DFT results

With DFT-r2SCAN, we obtain for tetragonal Sr3CaMg2 in #123 a resistivity at 300 K of 23.5 μΩ cm.